Computed values

Within PBEsol, WMoRu5Ir (space group Amm2) is found to have a formation energy of -0.15 eV/atom.